Crystal  Case  Method  Remark  Result
H-terminated Si₀.₅Ge₀.₅(100)-(2×1) (one H per dimer atom)  reaction PH3 → PH2* + H* (opening one of the surface's Si-Ge bonds), 1.22 nm² cell  HSE06-D3(BJ)//r2SCAN+rVV10  r2SCAN+rVV10 missed its lab check on barriers; one random arrangement of the alloy  barrier height measured from the adsorbed state 1.57 eV; transition-state energy relative to the separated reactants 1.24 eV
Si(100)-(2×1), with one H on each dimer atom  etch step (*Si)2(*SiH)CF + HF(g) → (*Si)2CHF + *SiHF (HF breaking the C-Si dimer bond; C in place of the reacting Si atom), 1.18 nm² cell  HSE06-D3(BJ)//r2SCAN+rVV10  r2SCAN+rVV10 missed its lab check on barriers  barrier height ΔE‡ above the adsorbed pre-reaction complex 1.75 eV; transition-state energy relative to the separated reactants 1.50 eV; reverse barrier 3.60 eV
SiOCH model surface of methylated a-SiO₂ (2.8 Si-CH₃/nm², 1.4 OH/nm²)  reaction O-H* + HfCpCl3 → O-HfCl3* + CpH (HfCpCl3 = trichloro(cyclopentadienyl)hafnium), 1.45 nm² cell  r2SCAN+rVV10  this method missed its lab check on barriers; one patch of a glass that a learned potential made; the slab may have a lower form  barrier height measured from the adsorbed state 1.20 eV; transition-state energy relative to the separated reactants 0.41 eV
amorphous phase of ZrO₂  reaction Zr-O + NH3 → Zr-NH2 + H-O of one molecule with one Zr-O bond, at one 2.02 Å bond picked as typical, with the attacked Zr bonded to 7 O, and the leaving O to 3 Zr at angles of 107° and 145° to the bond  PBE0-D3(BJ) on r2SCAN+rVV10 geometries  barely checked against measurements; a learned potential made the glass; other bonds change too; probably about 0.2 eV too low, to judge by coupled cluster on molecules; the search is unsure in glasses with a metal; includes the molecule's move from another atom, where it may react more easily; the attacked bond doesn't fully break  barrier height from the molecule's lowest-energy configuration adjacent to the bond 1.05 eV
OH-terminated amorphous Ta₂O₅ (4.7 groups/nm²) after MoCl₅ chemisorption to give MoCl₄* and Cl* (optimized product with one O lost from the surface to Mo)  reaction MoOCl4* + H2 → MoHCl4(OH)*, 1.27 nm² cell  HSE06-D3(BJ)//r2SCAN+rVV10  not checked against measurements; a higher saddle may lie on the way; one patch of a glass that a learned potential made; the precursor's own reaction is doubtful; the reference surface relaxed to a lower form; the slab has a lower form  barrier height measured from the adsorbed state 2.03 eV; transition-state energy relative to the separated reactants 1.89 eV
bare β-Si3N4(0001)  reaction HfCl4 → HfCl3* + Cl* (dissociative adsorption), 1.50 nm² cell  rev-vdW-DF2//r2SCAN+rVV10  r2SCAN+rVV10 missed its lab check on barriers; a higher saddle may lie on the way; other bonds change too; the saddle covers only a later part of the step  activation energy relative to the initial point of the path 1.37 eV; transition-state energy relative to the separated reactants -3.39 eV; reverse barrier 1.92 eV
bare Cu(111)  reaction AcOH → OAc* + H* (by O-H scission; AcOH = acetic acid), 0.88 nm² cell  RPBE//r2SCAN+rVV10  r2SCAN+rVV10 missed its lab check on barriers  barrier height measured from the adsorbed state 0.83 eV; transition-state energy relative to the separated reactants 0.96 eV
amorphous HfO₂ film surface with an areal OH density of 6.7/nm²  reaction O-H* + WCl5 → O-WCl4* + HCl, 1.19 nm² cell  rev-vdW-DF2//r2SCAN+rVV10  r2SCAN+rVV10 missed its lab check on barriers; a higher saddle may lie on the way; includes a rearrangement of the surface; one patch of a glass that a learned potential made; other bonds change too; the saddle may be that of another motion  barrier height measured from the adsorbed state 0.80 eV
Cu2O(100) with 5.6 bridging OH per nm² (a model of copper's native oxide)  reaction O-H* + MoOCl4 → O-MoOCl3* + HCl, 1.43 nm² cell  rev-vdW-DF2//r2SCAN+rVV10  r2SCAN+rVV10 missed its lab check on barriers; a spin crossing wasn't calculated; an electron probably moves on adsorption  barrier height measured from the adsorbed state 0.63 eV
clean TiN(100)  reaction [C5H7O2]* + Mo(MeCp)(CO)2(NO) → [C5H7O2]Mo(MeCp)(CO)(NO)* + CO (Mo(MeCp)(CO)2(NO) = dicarbonyl(methylcyclopentadienyl)(nitrosyl)molybdenum) at a full inhibitor layer of acetylacetone (enol) (bound by Hacac → C5H7O2* + ½ H2; 3.4 per nm²), 1.78 nm² cell  rev-vdW-DF2//r2SCAN+rVV10  not checked against measurements; from a constrained structure, not a true saddle; its electronic state is in doubt  barrier height measured from the adsorbed state 4.13 eV
a-WO₃ surface (4.1 OH nm⁻²) representing the native oxide of tungsten  reaction EtOH → OEt* + H* (by O-H scission; EtOH = ethanol), 1.46 nm² cell  optB88-vdW//r2SCAN+rVV10  r2SCAN+rVV10 missed its lab check on barriers; one patch of a glass that a learned potential made  barrier height measured from the adsorbed state 1.14 eV; transition-state energy relative to the separated reactants 0.13 eV
amorphous Al₂O₃ film surface with an areal OH density of 7.2/nm²  reaction O-H* + Ru(EtCp)2 → O-Ru(EtCp)* + EtCpH (Ru(EtCp)2 = bis(ethylcyclopentadienyl)ruthenium), 1.11 nm² cell  HSE06-D3(BJ)//r2SCAN+rVV10  r2SCAN+rVV10 missed its lab check on barriers; includes a surface proton's move; one patch of a glass that a learned potential made; the slab has a lower form  barrier height measured from the adsorbed state 2.23 eV
otherwise hydrogen-covered 4H-SiC(0001̄)  reaction BH2* → BH* + H* (decomposition of an adsorbed fragment; the group's H moves to a surface C atom that is two bonds from its site) at two neighbouring top atoms (C-BH2 and bare C), 0.98 nm² cell  HSE06-D3(BJ)//r2SCAN+rVV10  r2SCAN+rVV10 missed its lab check on barriers  E_act 1.11 eV; reverse barrier 1.18 eV
bare W(110)  reaction phenol → OPh* + H* (by O-H scission), 1.13 nm² cell  optB88-vdW//r2SCAN+rVV10  r2SCAN+rVV10 missed its lab check on barriers  barrier height measured from the adsorbed state 0.33 eV; transition-state energy relative to the separated reactants -2.06 eV
bare Ru(0001)  reaction C6H6N* + H2 → aniline + H* at a full inhibitor layer of aniline (bound by aniline → C6H6N* + ½ H2; 1.9 per nm²), 1.57 nm² cell  r2SCAN+rVV10  this method missed its lab check on layers' densities and losses  barrier height measured from the adsorbed state 0.40 eV; transition-state energy relative to the separated reactants -0.16 eV; energy change of reaction from isolated reactants to adsorbed products -1.00 eV; energy of the separated products relative to the separated reactants 1.84 eV; product desorption energy 2.84 eV
hydrogen-passivated germanium (001) surface with 2×1 periodicity  reaction Si3H8(g) + H* → SiH3* + Si2H6(g) (exchange with a surface group; the molecule's Si atom gives one of its own H atoms to the leaving group, and takes the surface's) at a surface Ge atom, 2.56 nm² cell  ωB97M-V//r2SCAN+rVV10  not checked against measurements; a higher saddle may lie on the way  ΔE‡ (from the adsorbed state) 1.96 eV; transition-state energy relative to the separated reactants 1.34 eV; reverse barrier height with respect to the products in their adsorbed state 2.11 eV; effective energy barrier including the desorption step (largest climb from any state to any later state) 1.96 eV
bare Co(0001) slab  reaction Ru(tmm)(CO)3 → Ru(tmm)(CO)2* + CO* (Ru(tmm)(CO)3 = tricarbonyl(trimethylenemethane)ruthenium), 0.84 nm² cell  rev-vdW-DF2//r2SCAN+rVV10  r2SCAN+rVV10 missed its lab check on barriers; the adsorbed molecule has a nearly broken bond  barrier height measured from the adsorbed state 0.27 eV
amorphous-phase AlF₃  ligand transfer F* + Si(CH3)4 → CH3* + SiF(CH3)3, which hands CH3 to a top Al atom (originally bonded to 5 F), 1.39 nm² cell  ωB97M-V//r2SCAN+rVV10  r2SCAN+rVV10 missed its lab check on barriers; a lower path may exist; one site of one small amorphous model  barrier height measured from the adsorbed state 1.92 eV; transition-state energy relative to the separated reactants 1.25 eV; energy barrier of the back reaction from the adsorbed products 1.40 eV
otherwise clean GaN(10-10)  reaction CH3* → CH2* + H* (decomposition of an adsorbed fragment; the group's H moves to a surface N atom that is three or more bonds from its site, and its C atom bonds to a surface Ga atom that is two bonds from its site) at two bonded surface atoms (Ga-CH3 and N-H), 1.32 nm² cell  ωB97M-V//r2SCAN+rVV10  r2SCAN+rVV10 missed its lab check on barriers  E_act 2.52 eV; reverse barrier 2.36 eV
clean wurtzite ZnO(101̄0) surface  etch step CH3F(g) → CH3 (on 1 O) + F (on 2 Zn) (CH3F breaking its C-F bond), 1.34 nm² cell  RPBE//r2SCAN+rVV10  not checked against measurements  barrier height ΔE‡ above the adsorbed pre-reaction complex 1.72 eV; transition-state energy relative to the separated reactants 1.69 eV; reverse barrier 2.53 eV
InP (001) (2x4 mixed-dimer reconstruction, otherwise clean)  reaction H2(g) + CH3* → H* + CH4(g) (exchange with a surface group; the molecule's H atom bonds to the surface group's C atom, and the rest of the molecule stays on the surface) at a surface In atom, a neighbouring P bears H, 2.77 nm² cell  rev-vdW-DF2//r2SCAN+rVV10  not checked against measurements  ΔE‡ (from the adsorbed state) 1.82 eV; transition-state energy relative to the separated reactants 1.77 eV; reverse barrier height with respect to the products in their adsorbed state 2.28 eV
amorphous MoO₃, OH coverage 4.1 nm⁻² (native MoOx model)  reaction O-H* + MoOF4 → O-MoF4(OH)*, 1.46 nm² cell  HSE06-D3(BJ)//r2SCAN+rVV10  r2SCAN+rVV10 missed its lab check on barriers; from a constrained structure, not a true saddle; one patch of a glass that a learned potential made  barrier height measured from the adsorbed state 1.29 eV; transition-state energy relative to the separated reactants 0.43 eV
NH₂/NH₃-terminated AlN(0001), with NH₂ on 3/4 and NH₃ on 1/4 of the topmost Al atoms  reaction N-H* + MoOF4 → N-MoOF3* + HF, 1.00 nm² cell  optB88-vdW//r2SCAN+rVV10  r2SCAN+rVV10 missed its lab check on barriers; an unconfirmed saddle; includes a surface proton's move; other bonds change too; the polar slab has an unscreened field; the saddle may be that of another motion  barrier height measured from the adsorbed state 0.67 eV
Mo(110) at a terrace loading of 8.0 O/nm²  etch step *MoO2 + *O → MoO3(g) (the Mo is an adatom, and takes O from the terrace), 1.12 nm² cell  RPBE//r2SCAN+rVV10  not checked against measurements; a higher saddle may lie on the way; the saddle may be that of another motion  E_act 0.69 eV; energy barrier of the back reaction from the adsorbed products 0.34 eV; overall activation barrier including product desorption (maximum energy increase from any state to a subsequent one) 3.20 eV